Computed values

MACE-MPA-0 (machine-learned potential) predicts that Nb3Co3Ni5 [Cm] has an E$_f$ of -0.19 eV/atom.
GGA-PBE gives rhombohedral Ca1 Ge2 Mg1 Si2 (11$\bar{2}$0) [R3m, no. 160] (5.8 Å thick) (remark: doubtful: it includes the strain energy of another functional's geometry) a γ$_{surf}$ of 0.75 J m-2.
revPBE predicts that β-Sn (100) [I4$_1$/amd, no. 141] (11.9 Å thick) has a density of states within about 0.2 eV of the Fermi energy of 0.549 states/eV per atom.
GGA-PBE predicts that a Ge-on-P substitution (Ge$_{P}$) in orthorhombic ordered TaAs$_{0.5}$P$_{0.5}$ [Imm2, no. 44] (1/9 substitution) has a lattice parameter a of 3.398 Å, a lattice parameter b of 3.420 Å, a length of lattice vector c of 11.59 Å, a mean dopant-site bond length (CN = 6) of 2.614 Å and a ΔV/V (per-atom volumes) of 0.619 %.